{"compound": "calcite-type AlBO3", "space_group": "R-3c", "method": "r2SCAN+D4", "ρ_calc [g/cm^3]": 3.63, "decomposition energy (negative if stable) [meV/atom]": -15}
{"compound": "TaBS4", "space_group": "I222", "method": "r2SCAN+rVV10", "ρ_calc [g/cm^3]": 3.79, "decomposition energy (negative if stable) [meV/atom]": 189, "atomization energy per atom [eV per atom]": 5.13}